Simulation summary

Compound	Symmetry	System	Functional	Remark	Result
WMoS4	-	Cl substituting for S (next to 1 Mo and 2 W) in a sheet, 1 in 24	DFT-PBE	doubtful	vacuum work function 3.79 eV
Bi3SbTe6	No. 8	atomically thin sheet, 2-layer slab	PBE+D3(BJ)	-	cleavage energy E_cl 0.46 J m⁻²
TaMoS4 (tantalum molybdenum sulfide)	No. 164	P_S (site 1 of 4), substituted fraction x = 1/24	rev-vdW-DF2	doubtful: the average over energy may be far from the value at the Fermi level itself, and can even change the other way	density of states N(E) averaged over approximately E_F ± 0.4 eV 0.334 states/eV per atom
ordered Hf0.5Zr0.5	No. 187	Hf_Zr⁰, 36-atom supercell, Zr-rich conditions	PET-OMat-S (machine-learned potential)	-	formation enthalpy -0.02 eV
lithium nickelate (LiNiO2)	No. 12	(100) face, slab thickness = 7.2 Å	PET-OMat-S (machine-learned potential)	-	surface formation energy 1.20 J m⁻²
Ba2SrTi3O9 (barium strontium titanium oxide)	No. 99	Vac_O⁰ (site 6 of 6), 30-atom host supercell	DFT-PBE	-	computed max. energy gap near E_F 2.085 eV; computed E_gap (HOMO-LUMO) 0.000 eV
Zr6CuBi2	P-62m	Hf substituting for Zr (11-fold site), 8.33% Hf	DFT-PBE	-	lattice parameter a 7.847 angstrom; lattice parameter c 3.799 angstrom; mean dopant–neighbour distance over the 11 closest atoms 3.219 angstrom; relative change in volume per atom -0.117 %
ZrMoS4 (zirconium molybdenum sulfide)	No. 187	-	RPBE	-	density of states N(E) averaged over approximately E_F ± 0.4 eV 0.172 states/eV per atom
BaZn2P2 (barium zinc phosphide)	No. 139	(101) face, slab thickness = 7.6 Å	optB88-vdW	doubtful: it includes the strain energy of another functional's geometry	surface formation energy 0.79 J m⁻²
Fe-Co compound Fe7Co	No. 229	Ga_Co, substituted fraction x = 1/4	DFT-PBE	-	density of states N(E) averaged over approximately E_F ± 0.4 eV 0.773 states/eV per atom; spin polarization near the Fermi level 9.07 %; total spin moment per cell 70.48 μ_B; largest local magnetic moment (spin contribution) 2.471 μ_B
Ru-Co compound Ru3Co	No. 44	-	DFT-PBEsol	-	magnetic moment 0.17 Bohr magnetons per atom
ordered SnS1.5Se0.5	No. 156	-	PBE+D3(BJ)	-	lattice parameter a 3.706 angstrom; lattice parameter c 11.75 angstrom
ordered MgSe0.4Te0.6	No. 12	(100) face, slab thickness = 9.2 Å	PBE0@PBE	-	electron affinity χ 3.06 eV
BaNa2S2 (barium sodium sulfide)	No. 164	Vac_Na⁰, 30-atom host supercell	DFT-PBEsol	doubtful	total spin moment per cell 0.301 μ_B; largest local magnetic moment (spin contribution) 0.021 μ_B
VNbO4 (vanadium niobium oxide)	No. 14	Va_O⁰ (next to 1 Nb and 2 V), 36-atom host supercell	WC	-	density of states N(E) averaged over approximately E_F ± 0.4 eV 0.438 states/eV per atom; spin polarization near the Fermi level 52.30 %; total spin moment per cell 13.57 μ_B; largest local magnetic moment (spin contribution) 1.843 μ_B
ScNbInC (scandium niobium indium carbide)	No. 186	-	DFT-PBE	-	single-crystal elastic constant C33 224.0 GPa; single-crystal elastic constant C44 75.63 GPa; Voigt-Reuss-Hill Poisson ratio ν_VRH 0.209; polycrystalline longitudinal sound velocity 6.014 km/s; shear sound speed (polycrystalline) 3.647 km/s; elastic Debye temperature θ_D 466.9 K